DFT results

Task: estimate the r2SCAN+rVV10 result for La3As2Te (space group P-3m1).
Answer: formation energy from the elements -1.9 eV per atom

Task: estimate the r2SCAN meta-GGA result for Eu$_2$Sc$_2$Sn$_2$O (space group I4/mmm).
Answer: 5d-projected electron count per Eu site in the occupied bands 1.5, centroid of the occupied Eu 5d PDOS (E$_F$ = 0) -2.82 eV, 4f-projected electron count per Eu site in the occupied bands 6.9, centroid of the occupied Eu 4f PDOS (E$_F$ = 0) -0.41 eV, 3d-projected electron count per Sc site in the occupied bands 1.6 and centroid of the occupied Sc 3d PDOS (E$_F$ = 0) -2.69 eV

Q: What does r2SCAN+rVV10 give for AgSBr$_3$ (space group P$\bar{1}$)?
A: The S–S nearest-neighbor distance is 2.01 Å, the minimum sulfur–bromine bond distance d$_{min}$ is 2.25 Å and the minimum silver–bromine bond distance d$_{min}$ is 2.59 Å.

Q: What does r2SCAN meta-GGA give for YFeNi$_4$ (space group P$\bar{6}$m2)?
A: The intraband plasma frequency is 3.79 eV, the v$_F$,rms is 3.20 ×10⁵ m/s, the ρλ is 13.6 ×10⁻¹⁶ Ω m², the min. plasma freq. is 3.66 eV, the maximum plasma energy ħω_p is 4.03 eV and the figure of merit ρλ along the optimal transport axis is 11.1 ×10⁻¹⁶ Ω m².

Q: What does r2SCAN meta-GGA give for Ce$_2$CuScS$_5$ (space group Cmc2$_1$)?
A: The formation energy from the elements is -2.0 eV per atom.

Task: estimate the r2SCAN + SOC result for Ag2ZnScF7 (space group Imm2).
Answer: valence-band spin splitting 0.00 meV and conduction band spin-splitting energy 0.00 meV

Q: What does r2SCAN+rVV10 give for La$_2$SbTe (space group Pmmn)?
A: The N(E$_F$) with SOC is 0.45 per eV per atom.

Task: estimate the r2SCAN meta-GGA result for NaBS$_4$O$_{14}$ (space group P2$_1$/c).
Answer: formation energy from the elements -1.5 eV per atom

Q: What does r2SCAN meta-GGA give for Ti$_3$TaIr$_2$ (space group P4/mmm)?
A: The ε$_2$ at 0.5 eV excluding the intraband (Drude) term is 74, the ε$_2$ at 0.75 eV excluding the intraband (Drude) term is 51, the ε$_2$ at 1 eV excluding the intraband (Drude) term is 46, the ε$_2$ at 1.25 eV excluding the intraband (Drude) term is 37, the ε$_2$ at 1.5 eV excluding the intraband (Drude) term is 27 and the ε$_2$ at 2 eV excluding the intraband (Drude) term is 20.

Task: estimate the r2SCAN meta-GGA result for SrPd$_3$AuIn (space group P$\bar{6}$m2).
Answer: DOS at E$_F$ 0.33 per eV per atom

Task: estimate the r2SCAN+rVV10 shifted to the HSE06 gap result for C9H12N8 (space group P-1).
Answer: real part of the refractive index at 589 nm with the electric field 19° off the a axis 1.53, index of refraction at 589 nm along a principal axis tilted 32° from b 1.95 and index of refraction at 589 nm for light polarized 16° from the c-axis 1.99

Q: What does r2SCAN meta-GGA give for K$_2$SrOsO$_6$ (space group I4/m)?
A: The density of states effective mass for electrons is 2.2 m_0, the effective conduction band density of states (300 K) is 8.4e+19 per cm³, the energy of the next conduction band above the lowest one is 0.58 eV, the m$_h$ is 4.1 m_0, the valence band DOS mass is 13 m_0 and the 300 K effective density of valence-band states N$_V$ is 1.2e+21 per cm³.

Q: What does r2SCAN meta-GGA give for ZrV$_6$Ga$_6$ (space group Immm)?
A: The volume per atom is 16 Å³ per atom.

Q: What does r2SCAN meta-GGA give for Ti$_6$NiPt$_5$ (space group C2/m)?
A: The formation energy from the elements is -0.9 eV per atom.

Task: estimate the r2SCAN meta-GGA result for Tl$_2$PbRuF$_8$ (space group P2/m).
Answer: minimum ruthenium–fluorine bond distance d$_{min}$ 1.87 Å, minimum lead–fluorine bond distance d$_{min}$ 2.47 Å and minimum thallium–fluorine bond distance d$_{min}$ 2.61 Å

Q: What does r2SCAN meta-GGA give for VWCoIr (space group Pmmm)?
A: The CIELAB lightness is 83, the a* value is -1, the b* (CIELAB color) is 1 and the chroma in the CIE L*a*b* colour space is 1.

Q: What does r2SCAN meta-GGA give for MgPt$_6$Al$_5$ (space group C2/m)?
A: The volume per atom is 15 Å³ per atom.

Task: estimate the r2SCAN meta-GGA result for V4Cr3 (space group R-3m).
Answer: 3d-projected electron count per V site in the occupied bands 4.0, centroid of the occupied V 3d PDOS (E$_F$ = 0) -1.43 eV, 3d-projected electron count per Cr site in the occupied bands 5.2 and centroid of the occupied Cr 3d PDOS (E$_F$ = 0) -1.68 eV

Task: estimate the r2SCAN meta-GGA result for Zr$_5$Si$_3$P (space group P6$_3$/mcm).
Answer: Zr-4d N(E$_F$) per eV per Zr atom 0.56, Si-3p N(E$_F$) per eV per Si atom 0.093 and P-3p N(E$_F$) per eV per P atom 0.18

Task: estimate the r2SCAN+U result for Cs2Mn(SeO4)2·6H2O (space group P21/c).
Answer: valence band edge splitting ΔE$_v$ between spin channels 1.67 eV and opposite-spin conduction band edge above the CBM 0.06 eV

Q: What does r2SCAN meta-GGA give for CaRhRuO6 (space group P-31c)?
A: The shear modulus G is 44.8 GPa, the Young's modulus E is 118 GPa, the transverse contraction ratio is 0.32, the crystallographic density D$_x$ is 4.98 g/cm³, the bulk modulus (K) is 92.8 GPa and the A$_U$ is 0.91.

Task: estimate the r2SCAN+rVV10 result for WMo$_2$Se$_4$S$_2$ (space group P3m1).
Answer: hole effective mass in the ab plane 0.85 m_0 and hole mass parallel to the c-axis 1.6 m_0

Task: estimate the r2SCAN meta-GGA result for Cu$_2$HgF$_4$ (space group C2/c).
Answer: minimum copper–fluorine bond distance d$_{min}$ 1.89 Å and Hg–Hg nearest-neighbor distance 2.78 Å

Task: estimate the r2SCAN meta-GGA result for Ti3CrAl2 (space group Cmmm).
Answer: 3d-projected electron count per Ti site in the occupied bands 2.9, centroid of the occupied Ti 3d PDOS (E$_F$ = 0) -1.75 eV, 3d-projected electron count per Cr site in the occupied bands 5.3, centroid of the occupied Cr 3d PDOS (E$_F$ = 0) -1.36 eV, 3p-projected electron count per Al site in the occupied bands 2.5 and centroid of the occupied Al 3p PDOS (E$_F$ = 0) -2.97 eV

Q: What does r2SCAN+U give for BaFe(AsO$_4$)$_2$ (space group C2/m)?
A: The 4p-projected electron count per As site in the occupied bands is 1.2, the occupied As 4p band centre relative to the VBM is -4.48 eV, the 2p-projected electron count per O site in the occupied bands is 5.0 and the occupied O 2p band centre relative to the VBM is -2.31 eV.

Task: estimate the r2SCAN+rVV10 result for C$_6$H$_{14}$N$_4$O$_8$S$_2$ (space group Cc).
Answer: formation energy from the elements -0.7 eV per atom

Q: What does r2SCAN meta-GGA give for Rh$_8$Al (space group I4/mmm)?
A: The 4d-projected electron count per Rh site in the occupied bands is 8.2, the centroid of the occupied Rh 4d PDOS (E$_F$ = 0) is -2.96 eV, the 3p-projected electron count per Al site in the occupied bands is 2.1 and the centroid of the occupied Al 3p PDOS (E$_F$ = 0) is -4.00 eV.

Task: estimate the r2SCAN meta-GGA result for Na$_2$CdGe$_2$Se$_6$ (space group Cc).
Answer: r2SCAN-calculated gap in the absence of spin-orbit effects 1.94 eV

Task: estimate the r2SCAN+rVV10 result for Ir$_3$AuBi$_8$ (space group R$\bar{3}$).
Answer: ε$_2$ at 3 eV excluding the intraband (Drude) term 18 and ε$_2$ at 5 eV excluding the intraband (Drude) term 8.2

Task: estimate the r2SCAN shifted to the HSE06 gap result for BiTa$_2$O$_6$F (space group Imma).
Answer: absorption threshold for vertical transitions at α = 1 μm⁻¹ 4.42 eV, calculated energy difference ΔE (absorption onset minus band gap) 0.64 eV, absorption threshold for vertical transitions at α = 10 μm⁻¹ 5.14 eV, α at 589 nm (direct transitions only) 0.00 per μm and ideal PCE at 0.5 μm absorber thickness (direct transitions only) 0.0 %

Task: estimate the HSE06 hybrid DFT result for Fr$_2$PtP$_2$ (space group Cmcm).
Answer: calculated E$_{gap}$ 1.5 eV

Q: What does r2SCAN meta-GGA give for La3Cu8Ga3 (space group C2/m)?
A: The volume per atom is 18 Å³ per atom.